low-density amorphous InGaZnO4 (5.53 g/cm³), In atom (bonded to 4 O; to 5 O without the defect; 1.93 Å from the defect) at an O vacancy (charge 0; the missing O was bonded to 1 In, 1 Ga and 1 Zn; nearest metals Zn at 1.4 Å, Ga at 1.7 Å, In at 1.9 Å, Zn at 2.8 Å and Zn at 3.4 Å) by LAK on r2SCAN geometries (remark: such values missed their lab check, which had only other elements; a learned potential made the glass) -> quadrupole coupling C_Q of ¹¹⁵In -144 MHz